{"compound": "KAgCO3", "space_group": "Pcca", "method": "r2SCAN shifted to the HSE06 gap", "refractive index n along [100] at λ = 589 nm": 1.82, "refractive index along the b axis at 589 nm": 1.89, "refractive index n in the crystallographic c direction at λ = 589 nm": 1.85}
{"compound": "tetragonal Ir1 Mg4 Ni1", "space_group": "P4/mmm", "method": "r2SCAN meta-GGA", "dNN(Mg–Ir) [Å]": 2.65, "dNN(Mg–Ni) [Å]": 2.65}